DFT results

DFT (PBEsol) predicts that a neutral Cu-on-Sb antisite (5-fold site) in BaPdCuSb2 in P4/nmm (30-atom cell, from the pure elements) has a defect formation energy of 2.32 eV.
MACE-MPA-0 (machine-learned potential) predicts that Al5MnRh6 in Cmmm, No. 65 has a lowest optical phonon at the zone centre (negative if imaginary) of 120.0 cm⁻¹.
PET-OMat-S (machine-learned potential) predicts that a (110)-oriented surface of NNbZr in P4/nmm, No. 129 (9.3 Å thick layer) has a surface energy of 1.57 J/m².
DFT (PBEsol) gives a (110)-oriented surface of AuBr4Cs5 in I4/mmm, No. 139 (14.4 Å thick layer) an electron affinity of 1.82 eV.
hybrid DFT (HSE06) predicts that ZrSc7Si in Fmm2 has a volume of 22.8 Å³ per atom.
hybrid DFT (HSE06) gives Al4Co3Ir in Pmmm, No. 47 a calculated band gap of 0.00 eV.
PET-OMat-S (machine-learned potential) predicts that a (001)-oriented surface of GeNiSiY in Cmcm, No. 63 (8.0 Å thick layer) has a surface energy of 1.20 J/m².
DFT (r2SCAN) gives a (101)-oriented surface of NiPt4V5 in P4/mmm, No. 123 (10.5 Å thick layer) a mean distance to the nearest neighbour of 2.532 Å, a distance between the film's outermost nuclei of 9.776 Å and a shortest distance between two atoms of 2.336 Å.
hybrid DFT (HSE06) gives a neutral N interstitial (N_i) in BaGe4Rh6 in P-6m2, No. 187 (33-atom host supercell, chemical potentials taken from the elemental phases) (remark: doubtful: it includes the strain energy of another functional's geometry) a defect formation energy of 2.34 eV.
EAM (force field) gives Al3Ti4 in P63/m, No. 176 a lowest optical phonon at the zone centre (negative if imaginary) of 94.55 cm⁻¹.
DFT (PBEsol) gives a (100)-oriented surface of AuCsSe3 in C2/c, No. 15 (9.1 Å thick layer) a surface energy of 0.21 J/m².
PET-OMAD-S (machine-learned potential) predicts that AlBa8Ga3Ir4 in R3m, No. 160 has an elastic constant C11 of 51.25 GPa, an elastic constant C12 of 30.42 GPa, an elastic constant C13 of -0.18 GPa, an elastic constant C33 of -0.04 GPa, an elastic constant C44 of -0.05 GPa and a highest zone-centre vibration of the computed cell of 298.7 cm⁻¹.